1. ordered Ga0.2Al0.8P0.4Sb0.6 in Cm, (010) facet, 8.3 Å film: SevenNet-l3i5 (machine-learned potential) surface energy 0.56 J/m²
2. SrTiSi2O7 in Cmcm, Mo replacing Ti (Mo_{Ti}), 1 in 4: DSH (remark: doubtful) computed widest gap near the Fermi level 4.886 eV
3. Sc2LiAgHf2Se8 in Imm2: HSE density 5.731 g/cm³, mean distance to the nearest neighbour 2.602 Å, lattice constant a 7.822 Å, lattice constant b 7.923 Å, lattice constant c 11.16 Å, mean distance from Li to its 4 nearest neighbours 2.553 Å
4. Ru7Ir5 in P3m1, Co replacing Ru (Co_{Ru}) (site 4 of 7), 14.3% Co: optB88-vdW density of states within about 0.4 eV of the Fermi level 0.992 states/eV per atom, spin polarisation near the Fermi level 0.25 %, net spin moment of the cell 1.102 μB, largest spin moment on one atom 1.108 μB
5. Ti2Pd3 in C2/m, Ag substituting for Ti, 1 in 12: HISS density of states within about 0.4 eV of the Fermi level 0.439 states/eV per atom
6. alpha-RuP4: HSE formation energy -0.61 eV per atom
7. ZrTiSn in I4/mmm, (100) surface, 5.9 Å film: HISS (remark: doubtful) magnetic moment 0.60 μB per atom
8. LaScPd2Ga2 in P-3m1, (10-10) facet, 11.5 Å film: HSE (remark: doubtful: it includes the strain energy of another functional's geometry) surface energy 1.52 J/m²
9. sulphotsumoite (Bi3Te2S), Cl replacing Te (Cl_{Te}) (6-fold site), 1 in 12: LDA (remark: doubtful: it includes the strain energy of another functional's geometry) substitution energy -0.62 eV
10. ordered MgMo0.75W0.25N2 in Imm2: GGA-PBEsol electron effective mass 0.59 electron masses
11. W3Mo3Al2 in R32, Ga substituting for Al, 1 in 8: r²SCAN density of states within about 0.4 eV of the Fermi level 0.384 states/eV per atom
12. Ba4Sr4Ca5 in I4/m, (101) facet, 11.0 Å film: GGA-PBEsol work function 2.56 eV